First-principles data

wurtzite AlN (P63mc), N on Al's site, charge 0, Cs symmetry, atom: the defect's N, with 3 N as neighbours by RPBE at r2SCAN's lattice → Einstein frequency along the stiffest axis (all other atoms fixed) 614 cm^-1
a-HfO2 with an OH site density of 6.7 sites/nm², reaction Hf(NMe2)4 → HfC8H24N4(H)* (in which the surface's O-H bond parts, with what it took from the surface in brackets; Hf(NMe2)4 = tetrakis(dimethylamido)hafnium) at a full inhibitor layer of ethanethiol (bound by EtSH + OH* → C2H5S* + H2O; 3.3 per nm²), less one molecule per cell,, 1.19 nm² slab cell, gas phase at 10 Pa by transition-state theory on optB88-vdW//r2SCAN+rVV10 (remark: not checked against measurements; one patch of a glass that a learned potential made; the product can fall back, so it assumes a further step that takes 1 s; with estimated vibrations) → lg(r_net / s⁻¹) per site, competing pathways excluded, T = 150 °C 2.9, lg(r_net / s⁻¹) per site, competing pathways excluded, T = 250 °C -1.6, lg(r_net / s⁻¹) per site, competing pathways excluded, T = 350 °C -4.7
gaseous RuS2, name: ruthenium disulfide by ωB97X-D3(BJ) (remark: a ground state's spin is unsure) → E_ZPE 0.081 eV
the gas-phase dissociative ionization e⁻ + ZrCl2(OH)2 → ZrCl2(OH)⁺ + OH + 2 e⁻ by CCSD(T)//ωB97X-D3(BJ) (remark: not checked against measurements) → minimum energy thermochemically required for the reaction at 0 K 12.86 eV
ZnTe (F-43m), P on Te's site, with the pure elements as reservoirs by rev-vdW-DF2 with HSE06 band edges (remark: not checked against measurements) → formation energy with the Fermi level at midgap 0.22 eV, preferred defect charge q with the electron chemical potential at mid-gap -1 e
trisilylamine adsorbed on amorphous SiO2 with 4.1 Si-CH3 per nm², associative (non-dissociative) adsorption at 0.69 nm⁻² by r2SCAN+rVV10 (remark: one small patch, and a learned potential made the glass) → net Bader charge of the adsorbate 0.02 e, vacuum energy level shift on adsorption 0.10 eV
bare Cu(111) surface, Sn atom (in Br2Sn; bonded to 2 Br, and to 3 Cu of the surface) of reacted SnBr4 (split into Br2Sn (on Cu) and 2 × Br (on Cu)), adsorbate coverage of 1.14 per nm² by r2SCAN ΔSCF on r2SCAN+rVV10 geometries (remark: its lab check passed, but had no case like this; its calibration, in a metal, may not carry over; other products may be lower) → Sn 3d5/2 core-level binding energy relative to E_F (calibrated against one experimental peak) 485.76 eV
abstraction TiCl4(g) + SiH3(g) → TiCl3(g) + SiH3Cl(g) by PBE0-D3(BJ)//ωB97X-D3(BJ) (remark: the same calculation in ωB97M-V missed its lab check on transition metals' reaction enthalpies) → 298 K reaction enthalpy -82.1 kJ mol⁻¹
amorphous In-Zn oxide (In:Zn = 1:1), 36 Zn atoms, defect-free, quenched sample 2 by DFT (r2SCAN) (remark: not checked against measurements; a learned potential made the glass) → average initial-state Zn 1s binding energy shift of the 30 atoms coordinated by 4 O, relative to the average over all Zn atoms 0.03 eV, average initial-state Zn 1s binding energy shift of the 6 atoms coordinated by 5 O, relative to the average over all Zn atoms -0.14 eV
ordered Hf0.5Zr0.5O2 (#7), interstitial hydrogen paired with a magnesium-for-hafnium substitution, polar orthorhombic, layer-by-layer Hf/Zr ordering on (001), defect charge -1 by DFT (r2SCAN) (remark: such values missed their lab check) → O 1s binding energy shift relative to defect-free bulk in the initial-state approximation (single atom 1.2 Å from the defect centre) 0.96 eV, O 1s binding energy shift relative to defect-free bulk in the initial-state approximation (single atom 1.8 Å from the defect centre) -0.45 eV, O 1s binding energy shift relative to defect-free bulk in the initial-state approximation (single atom 2.0 Å from the defect centre) -0.52 eV, O 1s binding energy shift relative to defect-free bulk in the initial-state approximation (single atom 2.8 Å from the defect centre) -0.57 eV, initial-state O 1s ΔBE referenced to the defect-free host (1 atom, distance to defect center 2.9 Å, algebraic minimum over 2 nonequivalent sites at that distance) -0.62 eV, initial-state chemical shift of the oxygen 1s binding energy, referenced to the perfect lattice, for the atom with the higher value of 2 distinct kinds lying 2.9 Å from the centre of the defect -0.51 eV
H_i defect in amorphous In-Ga-Zn oxide, cation ratio In:Ga:Zn = 3:1:1, 168-atom supercell, sample 1 by HISS + transition-state theory with r2SCAN prefactors (remark: a learned potential made the glass; the activation energy is too high, to judge by measurements; the highest saddle's energy is only estimated) → log10 D (cm²/s) at 100 °C, q = +1 -19.2, log10 D (cm²/s) at 200 °C, q = +1 -15.4, log10 D (cm²/s) at 300 °C, q = +1 -13.0, log10 D (cm²/s) at 400 °C, q = +1 -11.3
gas-phase dissociative electron attachment e⁻ + YH(vinyl)2 → YH(vinyl) + C2H3⁻ by r2SCAN-D4//ωB97X-D3(BJ) (remark: not checked against measurements) → minimum energy thermochemically required for the reaction at 0 K 2.85 eV
CF2 adsorbed on hydroxylated bixbyite In2O3(111), with 3.4 bridging OH per nm², coverage 0.56 per nm², intact by r2SCAN+rVV10 (remark: electrons probably enter the slab's conduction band, so it's sensitive to the cell and method; a lower structure may have been missed; a bond of the surface opens) → closest bonding distance of adsorbate C to surface O 1.33 Å, maximum change in C–F bond length upon adsorption 0.072 Å
low-density a-InGaZnO4 (ρ = 4.75 g/cm³), O atom (bonded to 1 In, 1 Ga and 1 Zn; 3.38 Å from the defect) at interstitial H (charge +1; as a hydroxyl; nearest metals Ga at 2.4 Å, In at 2.6 Å, Zn at 2.8 Å, Ga at 3.2 Å and Zn at 3.3 Å) by DFT (r2SCAN) (remark: not checked against measurements; a learned potential made the glass; without the cell's charged background, about 0.2 eV higher per unit of positive charge; with the core hole its sign may differ) → initial-state contribution to the O 1s binding energy shift from the average over O atoms in the defect-free film 0.48 eV, initial-state ΔBE(O 1s) vs. the same atom without the defect 0.09 eV
polar orthorhombic (Pca21) HfO2 with Y on 6.25% of the cation sites and compensating vacancies on 1.56% of the O sites, (001) film at +1% biaxial strain, one quasi-random Hf30Y2O63 cell by r2SCAN+rVV10 → average dynamical charge of Y, Born (transverse) 3.95 e, average dynamical charge of Hf, Born (transverse) 5.16 e, average dynamical charge of O, Born (transverse) -2.58 e
dissociation of adsorbed MoI into adsorbed Mo and I on Mo(111) by RPBE//rev-vdW-DF2 (remark: this method puts whole depositions too far uphill) → Δ_rE for separately adsorbed species -0.13 eV
perovskite SrHfO3, (110) film at 0% biaxial strain, space group P-1, pseudocubic axes a ≤ b, single domain at 0 K and fixed strain by r2SCAN+rVV10 with PBEsol's Born charges and ε∞ (remark: not checked against measurements) → smallest eigenvalue of the static dielectric tensor 25.4, intermediate principal static relative permittivity 28.3, largest eigenvalue of the static dielectric tensor 29.1
amorphous AlOF, reaction AlH3* → Al vacancy + AlH3(g) at a top Al atom (originally bonded to 4 F and 2 O), in a rebuilt form of the surface, 1.39 nm² cell by HSE06-D3(BJ)//r2SCAN+rVV10 (remark: not checked against measurements; a state may be metastable; one site of one small amorphous model) → E_des of the etch product 3.15 eV
reactant complex of the gas-phase oxygen transfer MoOCl3 + CO → MoCl3 + CO2, total electron spin 1/2 by ωB97X-D3(BJ) → r(Mo–O) of the scissile bond 1.64 Å, Mayer bond order of the Mo–O bond broken in the reaction 2.14, distance between the C and O atoms that become bonded in the reaction 2.85 Å, Mayer bond index of the C-O bond that the reaction creates 0.00
Ge in place of one Ir atom 0.3 Å below the Al/Ir-terminated IrAl(110) surface by BEEF-vdW on rescaled rev-vdW-DF2 geometries (remark: the same calculation in rev-vdW-DF2 missed its lab check on pure metals) → substitution energy of Ge for Ir relative to bulk Ge and bulk Ir 1.06 eV, segregation energy ΔE_seg referenced to a like site 4.4 Å beneath the surface (negative values favour this site) -2.30 eV
Hf0.5Zr0.5O2 (orthorhombic) between TiN(111) contacts, O atom (bonded to 2 Hf at 2.02 to 2.07 Å and 1 Zr at 2.14 Å; 3.5 Å into the orthorhombic Hf0.5Zr0.5O2 from the electrode's outer plane that the polarization points away from) in a stack by LAK ΔSCF on r2SCAN geometries (remark: atoms' shifts narrowly missed their lab check; one small model of the interface; the stack's own moments are left out; the shift's zero is unsure by a few tenths of an eV) → O 1s core-electron binding-energy shift ΔE_b against the average of the orthorhombic Hf0.5Zr0.5O2 region 3–5.5 Å from the metal -0.27 eV
short-circuited Rh(111)/wurtzite GaN(0001)/Rh(111) capacitor, monodomain ferroelectric 8 cation layers thick, fcc Rh constrained to its in-plane lattice, abrupt interfaces by r2SCAN+rVV10 (remark: not checked against measurements) → mid-film out-of-plane polarization as a fraction of the bulk value 100 %
non-crystalline Ga2O3, Ga atom (neighbours O at 1.88, 1.92 and 1.93 Å; nearest metal Ga at 3.06 Å; 1.87 Å from the defect) with the most spin in its sphere at an O vacancy (charge +1; the missing O was bonded to 3 Ga; nearest metals Ga at 1.9 Å, Ga at 2.4 Å, Ga at 3.0 Å, Ga at 3.2 Å and Ga at 3.7 Å) by HSE06 on r2SCAN geometries (remark: a learned potential made the glass; this form is never the stable one in HSE06) → s-orbital spin population in the atom's PAW sphere 0.205 electrons, p component of the local spin magnetization in the PAW sphere 0.130 electrons, on-site d spin population (PAW sphere) 0.002 electrons
clean TiN(100), O atom (bonded to C, and to Ti of the surface) of intact adsorbed benzaldehyde, adsorbate coverage of 0.86 per nm² by r2SCAN ΔSCF on r2SCAN+rVV10 geometries (remark: its lab check passed, but had no case like this) → O 1s core-level binding energy relative to E_F (calibrated against one experimental peak) 531.06 eV
amorphous 1:2:1 indium-gallium-zinc oxide, O atom (bonded to 2 In and 1 Ga at 1.86 to 2.16 Å), no defects, quench #2 by HSE06 on r2SCAN geometries (remark: such values missed their lab check; a learned potential made the glass) → C_Q(¹⁷O) 5.37 MHz
tetragonal polymorph of ZrO2 (P42/nmc) with 6.25% of its cation sites taken by Al and 6.25% by V, stress-free, Zr28Al2V2O64 SQS supercell, one configuration by DFT (PBEsol) (remark: the same calculation in r2SCAN+rVV10 missed its lab check; the tetragonal cell is distorted, and is tetragonal only on average) → mean static dielectric constant at fixed strain 33.4, smallest eigenvalue of the static ε_r tensor at zero strain change 21.0, intermediate principal static κ at fixed strain 37.9, highest principal component of the static clamped-strain permittivity 41.3
cyclo[CH2CH2CH2CH2CHCH]* → cyclo[CH2CH2CH2CHCHCH]* + H* on Si-terminated tetragonal MoSi2(112) by optB88-vdW//rev-vdW-DF2 (remark: the same calculation in rev-vdW-DF2 missed its lab check) → E_TS − E_IS, with the adsorbed reactant as initial state 0.80 eV, E_TS relative to the gas-phase reactant -0.50 eV
a-Si3N4 with an areal density of 4.3 per nm² for NH2 and 4.3 per nm² for NH, reaction [CH3O3S]* + Ru(tmm)(CO)3 → [CH3O3S]Ru(tmm)(CO)2* + CO (Ru(tmm)(CO)3 = tricarbonyl(trimethylenemethane)ruthenium) at a full inhibitor layer of methanesulfonic acid (bound by MeSO3H + NH2* → CH3SO3* + NH3; 3.4 per nm²), less one molecule per cell,, cell footprint 1.16 nm² by rev-vdW-DF2//r2SCAN+rVV10 (remark: not checked against measurements; its edge-sharing tetrahedra may be unusually reactive; one patch of a glass that a learned potential made; the slab has a lower form) → reaction energy with the products still adsorbed, referenced to the separated reactants 0.90 eV, ΔE_r for non-interacting reactants going to non-interacting products 1.07 eV
amorphous In-Ga-Zn oxide (In:Ga:Zn = 1:1:2), Zn atom (bonded to 4 O at 1.92 to 2.01 Å), defect-free, quenched sample 5 by LAK on r2SCAN geometries (remark: such values missed their lab check; a learned potential made the glass) → ⁶⁷Zn quadrupole coupling C_Q (eQV_zz/h) 21.4 MHz
atomic H adsorbed on bare Ru(10-10), coverage 1.09 per nm² by r2SCAN+rVV10 (remark: this method missed its lab check) → adsorption energy (negative if bound) -2.98 eV, adsorption energy using one-half the total energy of free H2 as the zero -0.64 eV
diffusion of carbon along the Σ5 (210)[001] symmetrical tilt grain boundary in body-centered cubic niobium by DFT (PBEsol) (remark: the same calculation in r2SCAN missed its lab check) → energy change on segregation from the lowest-energy site in bulk Nb (negative if energetically favourable) -0.93 eV
polar orthorhombic (Pca21) HfO2 with Al on 12.5% of the cation sites and compensating vacancies on 3.12% of the O sites, (111) film at -2% biaxial strain, one quasi-random Hf28Al4O62 cell, single domain, axis 1 the long one and 3 along the polarization as counted from fluorite by DFT (PBEsol) (remark: not checked against measurements; a more distorted form of the stress-free polar phase is lower) → e33 -3.09 C/m², e31 -2.52 C/m², e32 -2.21 C/m², e15 -0.03 C/m², e24 0.66 C/m²